With RPBE at r²SCAN's lattice, we obtain for the Mg-Be pair (Mg_Ga–Be_i) in wurtzite GaN (charge +1, Cs symmetry) a mean separation of the defect's beryllium atom from 3 neighbouring nitrogen atoms of 1.682 Å.